2-atom Nb cluster on bare NiSi(010) (Pnma setting, b the shortest axis), lowest form found, including any reaction with the surface | RPBE (remark: the same calculation in r2SCAN+rVV10 missed its lab check; may include a change of the surface itself; it reacts with the surface, and a lower structure may well be missing; the thin slab distorts; the surface is metastable, as it has a lower form) | average adatom–adatom binding energy per atom of the cluster, isolated-adatom reference (positive = attractive) -0.01 eV
Ru_4 adsorbed on Cl-covered α-cristobalite SiO2(101) (4.9 Cl/nm²), lowest form found, unreacted with the surface | r2SCAN+rVV10 (remark: this method missed its lab check; may include a change of the surface itself; rests on an intact structure that is metastable against reacting with the surface) | average adatom–adatom binding energy per atom of the cluster, isolated-adatom reference (positive = attractive) 2.10 eV | energy required to detach a single atom from the cluster onto the bare surface as an isolated adatom 3.48 eV | E_f/atom, referenced to the bulk metal 3.66 eV | per-atom atomisation energy of the adsorbed cluster into gas-phase atoms, leaving the clean slab 3.01 eV | energy required to break up into separate 2- and 2-atom clusters on the surface 4.87 eV
1T-SnS2-monolayer-supported Ta3 cluster, lowest form found, including any reaction with the surface | r2SCAN+rVV10 (remark: this method missed its lab check; it reacts with the surface, and a lower structure may well be missing; the program warned about an electronic state) | average adatom–adatom binding energy per atom of the cluster, isolated-adatom reference (positive = attractive) 1.36 eV
Pd_5/Si(100)-p(2×2), clean, asymmetric dimers, lowest form found, unreacted with the surface | r2SCAN+rVV10 (remark: this method missed its lab check; an atom lies within the surface; includes the cost of raising sunken adatoms to the surface; the intact adatom is only metastable; rests on an intact structure that is metastable against reacting with the surface; the flat form isn't level) | average adatom–adatom binding energy per atom of the cluster, isolated-adatom reference (positive = attractive) 0.20 eV | energy required to detach a single atom from the cluster onto the bare surface as an isolated adatom 0.05 eV
2-atom Zn nanocluster on β-Si3N4(10-10) whose surface holds 4.5 NH2 and 4.5 NH per nm², lowest form found, unreacted with the surface | r2SCAN+rVV10 (remark: this method missed its lab check) | average adatom–adatom binding energy per atom of the cluster, isolated-adatom reference (positive = attractive) 0.07 eV | energy required to detach a single atom from the cluster onto the bare surface as an isolated adatom 0.14 eV | E_f/atom, referenced to the bulk metal 1.38 eV | per-atom atomisation energy of the adsorbed cluster into gas-phase atoms, leaving the clean slab 0.31 eV
InP(110)-supported Bi_4 cluster (bare support), lowest form found, unreacted with the surface | DFT-PBEsol (remark: the same calculation in r2SCAN+rVV10 missed its lab check) | average adatom–adatom binding energy per atom of the cluster, isolated-adatom reference (positive = attractive) 0.77 eV | energy required to detach a single atom from the cluster onto the bare surface as an isolated adatom 1.61 eV | per-atom atomisation energy of the adsorbed cluster into gas-phase atoms, leaving the clean slab 2.91 eV | energy required to break up into separate 2- and 2-atom clusters on the surface 1.71 eV
a 3-atom Al cluster on bare C54-TiSi2(001), lowest form found, unreacted with the surface | DFT-PBEsol (remark: the same calculation in r2SCAN+rVV10 missed its lab check; rests on an intact structure that is metastable against reacting with the surface; the thin slab distorts; the surface is metastable, as it has a lower form) | average adatom–adatom binding energy per atom of the cluster, isolated-adatom reference (positive = attractive) 0.42 eV | energy required to detach a single atom from the cluster onto the bare surface as an isolated adatom 0.58 eV
RuAl(110)-supported Mn_2 cluster (bare support), lowest form found, unreacted with the surface | DFT-PBEsol (remark: the same calculation in r2SCAN+rVV10 missed its lab check) | average adatom–adatom binding energy per atom of the cluster, isolated-adatom reference (positive = attractive) 0.06 eV | energy required to detach a single atom from the cluster onto the bare surface as an isolated adatom 0.12 eV | per-atom atomisation energy of the adsorbed cluster into gas-phase atoms, leaving the clean slab 3.95 eV